DFT (PBEsol) gives FeCuP (#129) a C33 of 364.7 GPa, a C44 of 18.95 GPa and a Poisson's ratio (Voigt–Reuss–Hill average) of 0.374.